Computed values

r²SCAN+rVV10 run on free-standing ZrO2 slab (parent phase: polar orthorhombic Pca21, orientation: (011), cation layers: 8), polar axis c, with 1 × (F⁻ added on the positive face and O replaced by F on the negative face) per 38 Å² cell (remark: not checked against measurements) finished: effective coordination number in cation layer 1, counted from the positively polarized surface = 5.5, effective coordination number in cation layer 2, counted from the positively polarized surface = 6.5, effective coordination number in cation layer 3, counted from the positively polarized surface = 6.8, effective coordination number in cation layer 4, counted from the positively polarized surface = 6.7, effective coordination number in cation layer 5, counted from the positively polarized surface = 6.7, effective coordination number in cation layer 6, counted from the positively polarized surface = 6.6